At the DFT-HSE06 level, a vacancy–nitrogen defect pair (V_Y–N_O) in bixbyite Y2O3 (charge 0, spin 1, on the Y site with 6 O at a mean 2.28 Å, about C1 symmetry) (remark: such values missed their lab check; not corrected for spin contamination) shows a zero-field splitting D (spin-spin part only) of 37698 MHz and a size of the zero-field splitting E (spin-spin part only) of 211 MHz. According to r2SCAN on HSE06 geometries, a sodium–nitrogen defect pair (Na_Mg–N_O) in MgO (charge 0, spin 1, about C2v symmetry) (remark: such values missed their lab check; not corrected for spin contamination) has a zero-field splitting D (spin-spin part only) of 37984 MHz and a size of the zero-field splitting E (spin-spin part only) of 177 MHz. According to DD-PBE0 on HSE06 geometries, a nitrogen–nitrogen defect pair (N_O–N_O) in bixbyite In2O3 (charge +2, spin 1, about C2 symmetry) (remark: such values missed their lab check; not corrected for spin contamination) has a zero-field splitting D (spin-spin part only) of 20836 MHz and a size of the zero-field splitting E (spin-spin part only) of 233 MHz. At the DFT-HSE06 level, Na on Al's site in wurtzite AlN in P63mc (charge +2, spin 1, about C3v symmetry) (remark: such values missed their lab check; the ground state is unsure; may be spin-contaminated; not corrected for spin contamination) shows a zero-field splitting D (spin-spin part only) of 4871 MHz and a size of the zero-field splitting E (spin-spin part only) of 0.00 MHz.